Computed values

Q: What does HSE06 on r2SCAN geometries give for As interstitial at the 90° Shockley partial dislocation in cubic Si (Fd-3m) (Burgers vector 1/6⟨112⟩, line along ⟨110⟩, glide plane (111), core structure: glide set, with the double-period reconstruction, one defect per 15.4 Å of line) (remark: the same calculation in r2SCAN missed its lab check; the core shifts or is rebuilt, so it depends on the defects' spacing)?
A: The binding energy to the dislocation (positive if they attract, charge 0) is 2.91 eV.